monoclinic Ag5AuTe3 (C2/c, monoclinic)
functional: DFT (r2SCAN)
ħω_p: 0.85 eV
rms band velocity at the Fermi level: 3.92 ×10⁵ m/s
λ × ρ_0: 279 ×10⁻¹⁶ Ω m²
ω_p,min: 0.77 eV
maximum plasma frequency: 0.93 eV
ρλ product along the best axis: 247 ×10⁻¹⁶ Ω m²

orthorhombic MnSeO3 (Pnma, orthorhombic)
functional: r2SCAN+U
calculated minimum direct band gap: 3.80 eV

tetragonal La2Ni3As4 (P-4m2, tetragonal)
functional: DFT (r2SCAN)
mean Bader basin volume V_Bader of La: 20.9 Å³
mean Bader basin volume V_Bader of Ni: 13.3 Å³
mean Bader basin volume V_Bader of As: 21.6 Å³

orthorhombic La11Ni4In9 (Cmmm, orthorhombic)
functional: DFT (r2SCAN)
remark: metallic, and in good metals electrons carry most of the heat
ratio of bulk to shear moduli (K/G): 1.98
longitudinal wave speed c_L: 3.58 km/s
transverse sound velocity: 1.97 km/s
average speed of sound: 2.19 km/s
θ_Debye: 217 K
minimum phonon thermal conductivity: 0.46 W/mK

rhombohedral Sc8CN3S3 (R-3m, rhombohedral)
functional: DFT (r2SCAN)
L* (CIELAB colour): 57
color coordinate a*: -7
b* value: 1
CIELAB chroma C*: 7

monoclinic Rb2Tl3PuO6 (C2/m, monoclinic)
functional: r2SCAN shifted to the HSE06 gap
calculated absorption onset relative to the band gap: 0.40 eV
direct optical absorption onset E_onset at 10 μm⁻¹: 3.23 eV
linear absorption coefficient (direct transitions, 589 nm): 0.014 per μm
ideal solar cell efficiency η (thickness L = 0.5 μm, direct absorption): 12.1 %

hexagonal Y5MgIn3 (P63/mcm, hexagonal)
functional: DFT (r2SCAN)
Y 4d partial density of states at the Fermi level per eV per Y atom: 0.78
In 5s partial density of states at the Fermi level per eV per In atom: 0.012
In 5p partial density of states at the Fermi level per eV per In atom: 0.23

monoclinic RbSiHSe3 (C2/m, monoclinic)
functional: r2SCAN+rVV10 shifted to the HSE06 gap
n_∞: 2.24
optical dielectric constant: 5.02
real refractive index (589 nm): 2.36
Δn(λ → ∞): 0.251
Δn(589 nm): 0.305
direct optical absorption onset E_onset at 1 μm⁻¹: 3.26 eV